HSE06@PBE run on antifluorite Rb2Se [Fm-3m], +1.5% biaxial strain in the (001) plane finished: calculated energy band gap = 2.6 eV
DFT-LDA run on AlB2P2As [I-4m2] finished: volume per atom = 15 Å³/atom
PET-MAD-S 1.6 (machine-learned potential) run on trigonal MgZnSe2 [P3m1] finished: lowest zone-centre optic mode frequency (negative when imaginary) = 56.41 cm⁻¹
DFT (PBEsol) run on cubic Li2PtCl6 [Fm-3m] finished: volume per atom = 23 Å³/atom
DFT-LDA run on ZnTe finished: polycrystalline longitudinal sound velocity = 3.918 km/s, speed of sound (shear waves, polycrystal) = 2.110 km/s, Debye temperature (elastic) = 233.5 K; vs expt.: longitudinal speed of sound = 3.8 km/s (298 K), Debye temperature = 225 K (cubic, single crystal)
PET-OMAD-S (machine-learned potential) run on WC-type ZrS finished: G_H = 94.81 GPa, E_VRH = 232.3 GPa, C11 = 228.1 GPa, C12 = 76.30 GPa, C13 = 95.52 GPa, C33 = 289.0 GPa
PET-OMat-S (machine-learned potential) run on CoPtCuAl3 [P4mm] finished: C44 = 92.48 GPa, Poisson's ratio (Voigt–Reuss–Hill average) = 0.384
PBE+D3 run on InP finished: calculated minimum direct energy gap = 0.632 eV; vs expt.: band gap = 1.34 eV (zinc blende, 300 K)
DFT (PBEsol) run on TiAu2Al [Fm-3m] finished: volume per atom = 16 Å³/atom
SevenNet-0 (machine-learned potential) run on tetragonal CoNiAl2 [P4/mmm] finished: alloy formation enthalpy from the Pm-3m parent compounds NiAl and CoAl = 2.766 meV atom⁻¹
PET-OMAD-S (machine-learned potential) run on tetragonal Cd3SnS4 [P4/mmm] finished: B_0 = 72 GPa
DFT (PBEsol) run on spinel ZnGa2O4 [Fd-3m] finished: calculated energy band gap = 2.5 eV